Simulation summary

Task: estimate the r2SCAN ΔSCF on r2SCAN+rVV10 geometries result for an O atom (bonded to O and 3 Ti of the surface) of adsorbed atomic O on hydroxylated anatase TiO2(001), with 4.7 terminal OH per nm² (coverage 0.78 per nm²) (remark: not checked against measurements; the real surface's full reconstruction is left out; a bond of the surface opens; less sure, as electrons probably drifted into a level that the hole pulls down).
Answer: core-level O 1s binding-energy shift (relative to O bonded to 2 H in gaseous H2O) -1.52 eV and final-state (screening) part of the O 1s shift (relative to O bonded to 2 H in gaseous H2O) -4.44 eV

Q: What does ωB97X-D3(BJ) give for the gas-phase protolysis Rh(C2H4)2(acac) + HI → Rh(C2H4)2I + Hacac (Hacac: acetylacetone (enol), acac: acetylacetonate)?
A: The Rh-I distance (new bond in the first product) is 2.56 Å, the Rh-I Mayer bond order (new bond in the first product) is 0.90, the Hirshfeld charge on the Rh in the first product is 0.33 e, the H-O distance (new bond in the second product) is 1.01 Å and the H-O Mayer bond order (new bond in the second product) is 0.86.

Task: estimate the rev-vdW-DF2//r2SCAN+rVV10 result for the reaction H2S(g) → SH* + H* (dissociative adsorption; SH goes to the In atom and H to the P atom) at two top atoms that face each other across a trough (bare In and bare P) on clean InP(110) (1.47 nm² cell) (remark: r2SCAN+rVV10 missed its lab check on barriers).
Answer: activation barrier (from the adsorbed state) 0.19 eV, transition-state energy (relative to the separated reactants) -0.63 eV and reverse barrier 0.22 eV

Q: What does rev-vdW-DF2 give for the reaction CH2C(C)C(C)CH2* → 2 CH2CC* on Al/Ru-terminated RuAl(110) (remark: this method missed its lab check)?
A: The activation barrier from the adsorbed reactant is 1.01 eV.

Task: estimate the ωB97M-V/C-PCM//B3LYP-D4 result for Si–N bond cleavage in the silicon nitride cluster model Si(NH₂)F₂-N(SiH₃)₂ by HF with HCl in aqueous solution (associative mechanism, 3 additional explicit waters, preformed etchant complex at 1 mol/L) (remark: this method missed its lab check).
Answer: Gibbs energy of the reactant complex relative to the separated reactants (25 °C) 9.1 kJ/mol, Gibbs energy of the first intermediate relative to the separated reactants (adduct, 25 °C) -33.3 kJ/mol, Gibbs energy of the second transition state relative to the separated reactants (Si-O forms and H transfer, 25 °C) -27.5 kJ/mol, Gibbs energy of the second intermediate relative to the separated reactants (adduct, 25 °C) -36.2 kJ/mol, Gibbs energy of the third intermediate relative to the separated reactants (adduct, 25 °C) -89.6 kJ/mol and Gibbs energy of the fourth transition state relative to the separated reactants (H transfer, 25 °C) -67.7 kJ/mol

Q: What does r2SCAN give for an In atom (bonded to 6 O; 2.31 Å from the defect) at an O vacancy (charge +2; the missing O was bonded to 3 In and 1 Zn; nearest metals In at 2.3 Å, In at 2.3 Å, Zn at 2.5 Å, In at 2.5 Å and Ga at 3.4 Å) in a-InGaZnO (In:Ga:Zn = 3:2:1) (remark: such values missed their lab check, which had only other elements; a learned potential made the glass; includes a lasting rearrangement of the glass)?
A: The quadrupole coupling C_Q of ¹¹⁵In is -224 MHz and the field-gradient asymmetry η is 0.82.

Q: What does LDA on r2SCAN+rVV10 geometries give for tetragonal BaTiO₃ with F replacing O at the 180° domain wall on (100) (strained to match SrTiO₃ in a and b, defect carrying charge +1 at (0.5, 0.5, 0) in units of the non-polar parent's lattice vectors, sheet density of one defect per 65 Å² of wall, wall translated with a flat profile) (remark: not checked against measurements; may not be converged with the cell's length)?
A: The barrier for the same area of wall without the defect is 0.378 eV.

Q: What does PBEsol on rescaled r2SCAN geometries give for the point defect Oᵢ in tantalum nitride Ta₄N₅ (space group #87) (most stable position, O coordination: 3 Ta + 4 N, O precursor: H₂O, by-product: H₂) (remark: not checked against measurements)?
A: The solution energy (without zero-point energy) is 3.72 eV and the solution energy (with zero-point energy from r2SCAN) is 3.53 eV.

Task: estimate the r2SCAN+rVV10 result for a gain peak (mostly the O-H stretch of hydrogen-bonded OH bonded to Si) in the infrared difference spectrum (after less before, reacting groups only, field normal to the surface, 20 cm-1 line width) of the step O-Ru(C5H5)(CO)2* + H2O → O-Ru(OH)(CO)2* + CpH (earlier: RuCpEt(CO)2 binds at O-H and loses Et as C2H6) on α-cristobalite SiO₂(101) surface with 4.9 single silanol groups per nm² (simulation cell of 1.6 nm²) (remark: such values missed their lab check in r2SCAN+rVV10; the product may have lower forms).
Answer: harmonic wavenumber 2713 cm-1

Q: What does RPBE give for a single Ti adatom at a close-packed step of Ag(100) (remark: the same calculation in r2SCAN+rVV10 missed its lab check on barriers; the adatom is metastable, as it's lower once it enters or rearranges the surface)?
A: The hopping barrier on the upper terrace is 0.542 eV, the hopping barrier along the step's foot is 0.307 eV, the barrier for descending the step by a hop, from its upper edge is 0.822 eV, the Ehrlich-Schwoebel barrier by a hop (descent saddle less terrace saddle) is 0.349 eV, the barrier for descending the step by exchange, from its upper edge is 0.164 eV and the Ehrlich-Schwoebel barrier by exchange (descent saddle less terrace saddle) is -0.308 eV.

Task: estimate the TASK result for an O vacancy with added 2 F near the interface of orthorhombic HfO2(100) on amorphous SiO2 (0.7 Å into the orthorhombic HfO2 from interface 1) (remark: one site in one model; includes a wider rearrangement of the stack; involves a charge at which the stack's own anions bond to each other; the same calculation in HSE06 missed its lab check).
Answer: transition level above valence band of orthorhombic HfO2 (+2/+1) 0.24 eV

Q: What does PBEsol give for 1L Ga₂SeTe₂ (α-In₂Se₃ prototype, bottom→top Se-Ga-Te-Ga-Te) (the polar form is the one with its fourfold metal below, in a form with both metals fourfold, on its own relaxed lattice) (remark: not checked against measurements; rough, as the gap is nearly or fully closed; the gap closes away from the polar form, so it's sensitive to the k-mesh)?
A: The energy relative to the polar form is -27.93 meV per 5-atom cell.

Task: estimate the HISS result for interstitial O near the interface of Al2O3 on cation-terminated In0.5Ga0.5As(001) (0.7 Å into the In0.5Ga0.5As from interface 2, the lower cation-terminated (001) face of In0.5Ga0.5As against Al2O3, bonded to 1 As + 1 In at charge +2, bonded to 1 Al + 1 Ga + 1 In at charge -2) (remark: one site in one model; one charge is only metastable; the same calculation in HSE06 missed its lab check).
Answer: transition level above valence band of In0.5Ga0.5As (+2/+1) -0.52 eV and transition level above valence band of In0.5Ga0.5As (+1/0) -0.48 eV

Q: What does G0W0@ωB97X-D3(BJ)//ωB97X-D3(BJ) give for gaseous WF5(NiPr2) (name: (diisopropylamido)pentafluorotungsten) (remark: not checked against measurements)?
A: The binding energy of occupied level 31 (counted from the highest, with levels of like energy grouped) is 35.6 eV and the binding energy of occupied level 32 (counted from the highest, with levels of like energy grouped) is 36.6 eV.

Task: estimate the r2SCAN result for the Cl_O–Ge_Al complex in α-aluminium oxide (charge -2, atom: Ge with 3 O at 2.05 to 2.11 Å, 1 Al at 2.46 Å and 1 Cl at 2.65 Å, part of the defect).
Answer: Bader charge of Ge (ground state) 0.14 e

Task: estimate the harmonic transition-state theory on r2SCAN+rVV10//rev-vdW-DF2 result for the dissociation of SiI₂N(C(CH₃)(NCH(CH₃)₂))(CH(CH₃)₂)* into SiIN(C(CH₃)(NCH(CH₃)₂))(CH(CH₃)₂)* and I* on Co/Si-terminated CoSi₂(110) (remark: the same calculation in rev-vdW-DF2 missed its lab check on barriers; the saddle has no imaginary mode on a rigid slab).
Answer: log10 of the forward rate constant in s⁻¹ (200 °C) 11.5, log10 of the forward rate constant in s⁻¹ (300 °C) 11.7, log10 of the forward rate constant in s⁻¹ (400 °C) 11.9 and log10 of the backward rate constant in s⁻¹ (300 °C, per site at unit coverages) 7.4

Q: What does rev-vdW-DF2 give for the reaction Al(acac)Cl* → Al(acac)* + Cl* on Al/Cu-terminated θ-CuAl2(101) (acac: acetylacetonate) (remark: this method missed its lab check; the top lies below the separated reactants or products)?
A: The activation barrier from the adsorbed reactant is 0.60 eV.

Task: estimate the r2SCAN+rVV10 result for a shorted capacitor of tetragonal (P4mm) PbTiO3 (001) between Co-ended CoAl(001) electrodes (16 cation planes thick, ending in TiO2 below and PbO above, CsCl-type CoAl strained to fit the film, abrupt single-domain model, at the bottom electrode) (remark: this method missed its lab check; carriers spilled into the film in r2SCAN+rVV10, so barriers and fields reflect a pinned band edge, not the interface; sensitive to spin; includes any change in the interface's bonding).
Answer: change in the electron barrier on polarization switching (pointing away from the electrode minus toward it) 1.22 eV and effective screening length 0.073 Å

Task: estimate the r2SCAN result for an O atom (bonded to 1 Ga and 2 Zn; 3.18 Å from the defect) at an O vacancy with one H 2.1 Å away (charge +1; as H on metal; the missing O was bonded to 3 Ga; the metals nearest to the vacant site are Ga at 1.9 Å, Ga at 2.2 Å, Ga at 2.4 Å, Zn at 2.6 Å and Zn at 2.7 Å) in amorphous gallium zinc oxide with an atomic Ga:Zn ratio of 1:2 (remark: such values missed their lab check; a learned potential made the glass).
Answer: quadrupole coupling C_Q of ¹⁷O 4.63 MHz and field-gradient asymmetry η 0.17

Task: estimate the HISS result for the point defect Al_C in 4H-carborundum (k-type C site, M = 1 μB (q = +2), M = 2 μB (q = +1), metastable structure at q = +1) (remark: the same atoms are lower as another defect; the spin is unsure).
Answer: mass-weighted displacement ΔQ between the charge states (+2/+1) 4.04 amu^½ Å and largest displacement of an atom between the charge states (+2/+1) 0.54 Å

Task: estimate the r2SCAN with semicore states result for an O atom (bonded to 1 In, 1 Ga and 1 Zn at 1.82 to 2.21 Å) in a-InGaZnO (In:Ga:Zn = 3:1:1) (undefected host, quenched structure no. 7) (remark: such values missed their lab check; a learned potential made the glass).
Answer: quadrupole coupling C_Q of ¹⁷O -4.55 MHz

Task: estimate the r2SCAN on r2SCAN+rVV10 geometries result for a surface Si atom (bonded to 4 Si, and to O of the adsorbate; 0.2 Å above the adsorbate-free surface's top heavy atom) beside intact adsorbed acetylacetone (enol) on bare Si(111), with adatoms and rest atoms (2×2) (0.65 nm⁻² coverage) (remark: the real surface's full reconstruction is left out; at best metastable, as a reacted form is lower).
Answer: Bader charge of Si (ground state) 0.78 e and Bader charge of Si (with the core hole, counting its charge) 0.02 e

Task: estimate the BEEF-vdW on rev-vdW-DF2 geometries result for an ordered monolayer of the phosphonic acid C11H26NO3P (R-PO(OH)2 → RPO3H* + ½ H2, R = 11-aminoundecyl) on unmodified platinum (111) (remark: not checked against measurements; a small difference, which magnifies errors; at one density or more, includes a rearrangement of the surface).
Answer: reaction energy per added molecule (on going from 4.28 to 5.00 per nm², negative if favourable) 0.7 eV

Q: What does RPBE give for a single Au adatom at a close-packed step of V(110) (remark: the same calculation in r2SCAN+rVV10 missed its lab check on barriers; the program warned about an electronic state)?
A: The hopping barrier on the upper terrace is 0.277 eV, the barrier for descending the step by a hop, from its upper edge is 0.497 eV, the Ehrlich-Schwoebel barrier by a hop (descent saddle less terrace saddle) is 0.342 eV, the barrier for descending the step by exchange, from its upper edge is 0.398 eV and the Ehrlich-Schwoebel barrier by exchange (descent saddle less terrace saddle) is 0.243 eV.